| crystal | space group | case | theory | result |
|---|---|---|---|---|
| KTl(BH4)2 | R-3m, #166 | - | r²SCAN | energy above hull 3 meV/atom; cohesive energy 3.10 eV/atom; density 3.03 g/cm³; formation energy with spin-orbit coupling -0.252 eV/atom |
| Ca4H6O | P42/nmc | - | r²SCAN | mean Bader charge (Ca) 1.51 e; mean Bader charge (O) -1.49 e; mean Bader charge (H) -0.76 e |
| Zr3Pd4Bi2Sb2 | I-42m, #121 | Sb-121 Moessbauer spectrometry | r²SCAN | isomer shift against InSb (Sb) 1.64 mm/s; quadrupole coupling (Sb) -2.03 mm/s; field gradient Vzz (Sb) 4.63 ×10²¹ V/m²; field gradient's asymmetry (Sb) 0.83 |
| Tl2RuCl4F2 | C2/m, #12 | - | r²SCAN+rVV10 shifted to the HSE06 gap | refractive index at 589 nm (along c) 2.04; refractive index at 589 nm (perpendicular to the bc plane) 2.10; refractive index at 589 nm (along b) 2.23 |
| Ni4Pt3 | Immm, #71 | - | r²SCAN | bulk modulus 231 GPa |
| AgRuO4F | C2/m | - | r²SCAN | density 4.11 g/cm³ |
| Lu5Tc2O12 | C2/m, #12 | - | r²SCAN | mean spins with what they induce (Tc) 1.38 μB |
| Na3Sc3SnO8 | R-3m | 119Sn Mössbauer spectrum | r²SCAN | isomer shift against CaSnO3 or SnO2 (Sn) 0.21 mm/s; quadrupole splitting (Sn) -0.42 mm/s; field gradient Vzz (Sn) 5.05 ×10²¹ V/m²; field gradient's asymmetry (Sn) 0.00 |
| ScRhAuZn | F-43m | - | r²SCAN | nearest neighbours (Rh–Zn) 2.75 Å; nearest neighbours (Sc–Au) 2.75 Å; nearest neighbours (Sc–Rh) 2.75 Å |
| GdYSe2F2 | P4mm, #99 | - | r²SCAN | volume 18 Å³ per atom |
| V2FeRh3 | Cmmm, #65 | - | r²SCAN | absorption of a small sphere in water (400 to 700 nm) 7.9 μm²/μm³; absorption of a small sphere in water (700 to 1350 nm) 2.7 μm²/μm³ |
| Ca2PdZn4Ge3 | P-4m2, #115 | - | r²SCAN | mean Bader basin volume (Ca) 14.1 Å³; mean Bader basin volume (Pd) 21.9 Å³; mean Bader basin volume (Zn) 16.0 Å³; mean Bader basin volume (Ge) 23.8 Å³ |
| Cu5Ge | Cmmm, #65 | - | r²SCAN | elastic constant (C44) 83.1 GPa; elastic constant (C55) 65.0 GPa; elastic constant (C66) 77.0 GPa |
| Sr2Pd3Si5 | Ibam | - | r²SCAN | unscreened plasma energy of free electrons 3.49 eV; least unscreened plasma energy over polarisations 2.94 eV; lowest plasmon 15.03 eV; plasmonic quality −ε1/ε2 at 633 nm 0.36; sunlight absorbed by an opaque piece 40 %; daylight through a 10 nm film 37 % |
| Ti5NbBi2 | P-4m2, #115 | - | r²SCAN | shear modulus 51.1 GPa; Young's modulus 134 GPa; Poisson ratio 0.31; density 8.27 g/cm³; hydrostatic bulk modulus 115 GPa; universal anisotropy index 0.95 |
| Sr2Mg3Ga | R-3m, #166 | - | r²SCAN | mean Bader basin volume (Sr) 23.3 Å³; mean Bader basin volume (Mg) 26.2 Å³; mean Bader basin volume (Ga) 46.4 Å³ |
| La2SeS | P4/mmm, #123 | - | r²SCAN+rVV10 | states at the Fermi level per eV per atom of its element (La 5d) 0.85; states at the Fermi level per eV per atom of its element (La 4f) 0.22; states at the Fermi level per eV per atom of its element (Se 4p) 0.064; states at the Fermi level per eV per atom of its element (S 3p) 0.066 |
| Ni2Au3Zn4 | C2/m, #12 | - | r²SCAN | plasma frequency 6.45 eV; rms Fermi velocity 8.48 ×10⁵ m/s; resistivity times mean free path 10.4 ×10⁻¹⁶ Ω m²; lowest plasma frequency 5.71 eV; highest plasma frequency 7.25 eV; resistivity times mean free path along best axis 8.54 ×10⁻¹⁶ Ω m² |
| ThPo2 | P-3m1 | - | HSE06 | computed band gap 1.4 eV |
| Ca4ZrTi3Ge4O20 | P-1, #2 | - | r²SCAN | electron mass (at 5° from [1−1−1]) 1.2 m_e; electron mass (at 10° from [11−1]) 2.1 m_e; electron mass (at 20° from [101]) 3.6 m_e |
| Ga2GeSe | I-42d, #122 | - | r²SCAN shifted to the HSE06 gap | refractive index at 589 nm (across c) 4.03; refractive index at 589 nm (along c) 4.34 |
| Ca2CoSbO6 | P21/m | - | r²SCAN+U | elastic constant (C11) 252 GPa; elastic constant (C12) 105 GPa; elastic constant (C13) 111 GPa; elastic constant (C22) 310 GPa; elastic constant (C23) 108 GPa; elastic constant (C33) 265 GPa |
| Zr2CoH5 | P4/ncc | - | r²SCAN | formation energy -0.5 eV per atom |
| Pt5GaSn | P4/mmm, #123 | - | r²SCAN | states at the Fermi level per eV per atom of its element (Pt 5d) 0.49; states at the Fermi level per eV per atom of its element (Ga 4s) 0.096; states at the Fermi level per eV per atom of its element (Ga 4p) 0.12; states at the Fermi level per eV per atom of its element (Sn 5s) 0.021; states at the Fermi level per eV per atom of its element (Sn 5p) 0.26 |